[RPBE//r2SCAN+rVV10] α-cristobalite SiO2(101) with 4.9 F per nm², etch step (*O)2SiF2 + CF3(g) → (*O)SiF2• + *OCF3 (CF3• breaking the Si-O back bond, from the O side; once the site has reacted with 1 HF), 1.63 nm² cell (remark: r2SCAN+rVV10 missed its lab check on barriers; a lower path may exist; other bonds change too; semilocal DFT tends to lower or remove radicals' barriers): activation barrier (from the adsorbed state) = 2.83 eV, transition-state energy (relative to the separated reactants) = 3.02 eV, reverse barrier = 2.35 eV, overall barrier (largest rise from any state to a later one) = 3.02 eV